DFT results

Task: estimate the GGA-PBEsol result for SnLa2MgO6 (space group R-3).
Answer: static dielectric constant 78.1
Experiment gives La(Mg0.5Sn0.5)O3 (alloy, P21/c) a static permittivity of 20.1 (ceramic, microwave frequency).

Task: estimate the HSE result for ZrNiCuAl (space group F-43m) (-0.75% biaxial strain in the (001) plane).
Answer: density of states within about 0.2 eV of the Fermi level 0.280 states/eV per atom, mean Fermi velocity 5.082 10⁵ m/s, energy relative to the unstrained cell 0.991 meV/atom and mean in-plane stress, positive in tension -1.438 GPa

Q: What does BLYP give for BaScSiF (space group P4/nmm)?
A: The mean electron effective mass is 2.38 m_e.

Task: estimate the HSEsol result for Al7InN5AsP2 (space group Pm).
Answer: calculated band gap 0.36 eV